DFT results

We ran GGA-PBE on KLiTaNbO6 (C2) and found that its average nearest-neighbor distance at the 7-coordinate K site is 2.812 Å.